First-principles data

[transition-state theory with Eckart tunneling on r2SCAN-D4//ωB97X-D3(BJ)] the gas-phase ligand exchange B(CH3)3 + GeH4 → BH(CH3)2 + GeH3CH3 (remark: not checked against measurements): log10 of the rate constant in cm³ molecule⁻¹ s⁻¹ (100 °C, high-pressure limit) = -33.6, log10 of the rate constant in cm³ molecule⁻¹ s⁻¹ (200 °C, high-pressure limit) = -29.4, log10 of the rate constant in cm³ molecule⁻¹ s⁻¹ (300 °C, high-pressure limit) = -26.7, log10 of the rate constant in cm³ molecule⁻¹ s⁻¹ (400 °C, high-pressure limit) = -24.7